α-quartz SiO2, Si-site Hf paired with a Cu interstitial defect, charge 0, spin 1/2, about C1 symmetry, nucleus: O with 1 Si at 1.59 Å and 1 Hf at 1.98 Å, 2.64 Å from the atom with the most spin by DD-PBE0 on HSE06 geometries (remark: this charge is never the stable one) -> isotropic ¹⁷O hyperfine coupling a -41.9 MHz, axial ¹⁷O hyperfine coupling b (A∥ = a + 2b) -13.3 MHz, quadrupole coupling eQVzz/h of ¹⁷O -2.91 MHz, net spin on the atom (in its Voronoi cell) 0.097 electrons
non-crystalline In–Ga–Zn oxide with [In]:[Ga]:[Zn] = 4:1:1, O atom (bonded to 3 In and 1 Zn; 2.81 Å from the defect) at an O vacancy (charge +2; the missing O was bonded to 2 In and 1 Ga; nearest metals Ga at 2.2 Å, In at 2.3 Å, In at 2.4 Å, Zn at 3.0 Å and In at 3.0 Å) by DFT-r2SCAN (remark: not checked against measurements; a learned potential made the glass; includes a lasting rearrangement of the glass; without the cell's charged background, about 0.2 eV higher per unit of positive charge; with the core hole its sign may differ) -> initial-state O 1s binding-energy shift (relative to its element's mean in the defect-free film) 0.09 eV, initial-state O 1s binding-energy shift (relative to the same atom without the defect) 0.20 eV
F diffusion along the coincidence interface of Rh(111) with bcc Ta(110), matched at 6:5 surface cells, rotated by 19.5°, Ta strained by -0.4% and -2.4% by DFT-PBEsol (remark: the same calculation in r2SCAN missed its lab check; an idealized interface; metastable, as the host can rebuild around the defect) -> activation energy including any defect formation (along [1-21]) 2.24 eV
the aqueous equilibrium [Ce(C4H5O6)(H2O)6]³⁺ ⇌ [Ce(C4H4O6)(H2O)6]²⁺ + H⁺, ligand, in any protonation state: L-tartrate by LC-ωPBE-D3(BJ)/SMD//B3LYP-D4 with no outer waters and a literature proton hydration energy (remark: the same calculation in ωB97M-V/SMD missed its lab check; the method's mean absolute error on like measurements is 4.1 log units) -> pKa at 25 °C -2.9
dissociation of adsorbed CH3O into adsorbed CH3 and O on the Co/Si-terminated CoSi2(110) surface by harmonic transition-state theory on optB88-vdW//rev-vdW-DF2 (remark: the same calculation in rev-vdW-DF2 missed its lab check on barriers) -> log10 of the forward rate constant in s⁻¹ (200 °C) 2.3, log10 of the forward rate constant in s⁻¹ (300 °C) 4.4, log10 of the forward rate constant in s⁻¹ (400 °C) 5.9, log10 of the backward rate constant in s⁻¹ (300 °C, per site at unit coverages) -4.5
reaction in which HO2⁻ in water oxidizes the silicon–silicon bond of the Si model cluster SiF3-SiH2SiH3, 3 further explicit waters, etchant at 1 mol/L, multistep oxidation by r2SCAN-D4/SMD//B3LYP-D4 (remark: this method missed its lab check; the change with temperature is unreliable; another path, with a much lower barrier, may be taken instead) -> log10 of the Eyring rate per bond in s⁻¹ (80 °C, 1 mol/L of etchant) 5.8
HfOF2 (amorphous), top Hf atom (originally bonded to 6 F) carrying 1 NMe2 (the surface has 1 F fewer), 1.39 nm² cell by r2SCAN+rVV10 (remark: one site of one small amorphous model) -> Bader charge of the Hf atom 2.84 e, total Bader charge of the ligands -0.51 e, outward displacement of the Hf atom -0.01 Å, length of the Hf atom's shortest bond to the surface 2.01 Å, number of the Hf atom's remaining bonds to the surface 4
isolated slab of 6 cation layers cleaved from bulk rutile TiO2 (P42/mnm) along the (110) plane, 2×1 cell, bare, doped with 2 N for O and 1 O vacancy per 38 Å² cell, dopants in the second cation layer by one-shot HSE06 on r2SCAN+rVV10 orbitals and geometries (remark: not checked against measurements; the k-mesh can miss a band edge) -> ionisation energy (face near the dopants) 7.10 eV, ionisation energy (far face) 8.12 eV
Ge dangling bond (Ge_3≡Ge•) with added Cl near the Al2O3/Ge(001) interface, 0.3 Å into the Ge from interface 1, the upper (001) face of Ge against Al2O3 by DFT-r2SCAN (remark: one site in one model; includes a wider rearrangement of the stack; the site was built around H, so may be tight; a lower structure may be missing; the passivant also bonds to other atoms; not checked against measurements) -> binding energy (positive if bound) relative to a free Cl atom (Fermi level at the VBM of Ge) 1.34 eV, binding energy (positive if bound) relative to a free Cl atom (Fermi level at mid-gap of Ge) 1.47 eV, binding energy (positive if bound) relative to a free Cl atom (Fermi level at the CBM of Ge) 1.60 eV
hydroxylated ZrO2(-111) of the monoclinic phase, with 4.5 bridging OH groups per nm², reaction O-H* + Zr(OtBu)4 → O-Zr(OtBu)3* + tBuOH (first ligand exchange), 1.33 nm² cell by r2SCAN+rVV10 (remark: this method missed its lab check on barriers; the path ends above the lowest product, and the step's own rise may be far lower) -> overall barrier (largest rise from any state to a later one, desorption included) 1.67 eV
β-Si3N4, Si-site Mg paired with Si on the N site, charge -2, spin 1/2, on the N site with 3 Si at a mean 1.74 Å, about Cs symmetry, nucleus: Si with 2 Si at 2.21 Å and 1 Mg at 2.46 Å, part of the defect and with the most spin by DD-PBE0 on HSE06 geometries -> net spin on the atom (in its Voronoi cell) 0.473 electrons
h-BN (P63/mmc, #194), B-site Al paired with N on the B site, at the measured lattice, charge 0, atom: Al with 4 N at 1.75 to 2.08 Å, part of the defect by DFT-r2SCAN -> Bader charge of Al (ground state) 2.40 e
S in the asymmetric 52.2° Σ75 GB with boundary planes (3 -4 0) and (2 -11 10) in CsCl-structure NiAl, lowest arrangement found, 3.25 solute atoms per nm² by DFT-PBEsol (remark: not checked against measurements; the solute changed the boundary's structure; counted from an added atom in the bulk, though it's lower there on a host's site) -> segregation energy from an interstitial site in bulk NiAl (negative if bound) (mean per solute atom) -4.30 eV
Ga-Zn-O in the amorphous phase (Ga:Zn at. ratio 1:1), Ga atom (neighbours O at 1.81, 1.81, 1.94 and 1.99 Å; nearest metal Zn at 2.95 Å), defect-free, quenched sample 4 by DFT-r2SCAN (remark: not checked against measurements; a learned potential made the glass) -> initial-state Ga 1s binding-energy shift (relative to its element's mean in the defect-free film) 0.41 eV
porous OSG (SiCOH) with CH3/Si = 2/3 (Si27C18O45H54 cell), reaction Si-CH3 + CH3OH → Si-OCH3 + CH4 of one molecule with one Si-CH3 bond, lowest found in a search over such bonds by rev-vdW-DF2 on r2SCAN+rVV10 geometries (remark: the same calculation in r2SCAN+rVV10 missed its lab check on reaction energies; the glass is a bond-switching model) -> reaction energy (from the free gas and the empty glass, with the by-product removed to the gas, negative if favourable) -1.18 eV
amorphous In-Ga-Zn oxide (In:Ga:Zn = 1:1:2), O atom (bonded to 1 In, 1 Ga and 1 Zn; to 2 In, 1 Ga and 1 Zn without the defect; 2.63 Å from the defect) at an O vacancy with one H 3.1 Å away (charge -1; as H on metal; the missing O was bonded to 1 In, 1 Ga and 2 Zn; the metals nearest to the vacant site are In at 1.7 Å, In at 2.1 Å, Zn at 2.2 Å, Ga at 2.7 Å and Zn at 3.2 Å) by HSE06 on r2SCAN geometries (remark: such values missed their lab check; a learned potential made the glass; metals trap two of the electrons, and in HSE06 such forms are almost never as stable as charge +1; includes a lasting rearrangement of the glass; the sign means little, as η is near 1) -> quadrupole coupling C_Q of ¹⁷O 3.69 MHz
reaction SiH3CH3* → CH3* + SiH3* on Si-terminated tetragonal MoSi2(112) precovered with 4.0 N(CH3)2 per nm², 1.24 nm² cell by r2SCAN+rVV10//rev-vdW-DF2 (remark: the same calculation in rev-vdW-DF2 missed its lab check on clean surfaces' barriers; an adsorbed state may be short-lived; the barrier may be too low, as DFT didn't follow the whole path) -> reverse activation barrier from the separately adsorbed products 2.25 eV
dissociation of adsorbed H2 into 2 adsorbed H atoms on Mo(321) at a Cl precoverage of 7.2 nm⁻², 1.11 nm² cell by harmonic transition-state theory on r2SCAN+rVV10//rev-vdW-DF2 (remark: the same calculation in rev-vdW-DF2 missed its lab check on clean surfaces' barriers) -> log10 of the forward rate constant in s⁻¹ (200 °C) 13.0, log10 of the forward rate constant in s⁻¹ (300 °C) 13.1, log10 of the forward rate constant in s⁻¹ (400 °C) 13.1, log10 of the backward rate constant in s⁻¹ (300 °C, per site at unit coverages) 4.0, log10 of the reaction probability per collision from the gas (300 °C, if the layer doesn't block it) 0.0
gas-phase dissociative ionization e⁻ + MnCp(CO)2(NH3) → Mn(CO)2(NH3) + Cp⁺ + 2 e⁻ by B2GP-PLYP-D3(BJ)//ωB97X-D3(BJ) (remark: not checked against measurements; the double hybrid and the other functionals disagree) -> thermochemical threshold energy at 0 K 13.60 eV
hafnium adatom on tungsten (100) by transition-state theory on PBEsol with r2SCAN+rVV10's prefactor (remark: the same calculation in r2SCAN+rVV10 missed its lab check on barriers) -> rate per path of hopping in the easiest direction (25 °C) 1.1e-11 s⁻¹, rate per path of hopping in the easiest direction (100 °C) 5.4e-07 s⁻¹, rate per path of hopping in the easiest direction (250 °C) 0.12 s⁻¹, rate per path of hopping in the easiest direction (400 °C) 110 s⁻¹
4H-SiC, Si-site Ga paired with Si-site Ga, 4H polytype, charge -1, spin 1/2, on the hexagonal site of Si and the hexagonal site of Si, about Cs symmetry, nucleus: C with 2 Si at 1.82 to 1.83 Å and 2 Ga at 2.01 to 2.03 Å, with the most spin by DFT-HSE06 -> isotropic ¹³C hyperfine coupling a 27.7 MHz, axial ¹³C hyperfine coupling b (A∥ = a + 2b) 34.6 MHz, net spin on the atom (in its Voronoi cell) 0.359 electrons, net s spin on the atom (in its PAW sphere) 0.010 electrons, net p spin on the atom (in its PAW sphere) 0.198 electrons
clean GaAs(110), reaction PH2C(CH3)3(g) → PHC(CH3)3* + H* (dissociative adsorption; PHC(CH3)3 goes to the As atom and H to the Ga atom) at two top atoms that face each other across a trough (bare Ga and bare As), 1.35 nm² cell by r2SCAN+rVV10 (remark: this method missed its lab check on barriers; a higher saddle may lie on the way) -> activation barrier (from the adsorbed state) 1.30 eV, transition-state energy (relative to the separated reactants) 0.08 eV, reverse barrier 0.35 eV
1T-HfS2-monolayer-supported Re4 cluster, lowest heaped or upright form by r2SCAN+rVV10 -> shortest Re-Re distance within the cluster 2.35 Å, shortest distance to a surface S atom 2.40 Å, net Bader charge on the cluster 1.11 e, net Hirshfeld spin moment on the cluster 1.5 μB, adhesion energy against the free cluster frozen in this shape (positive if bound) 8.37 eV
one Y atom on free-standing monolayer 1T-PtS2 with two S vacancies, one in each face and as close as they can be, at the transition state for passing through by r2SCAN+rVV10 -> deformation energy of the sheet 4.25 eV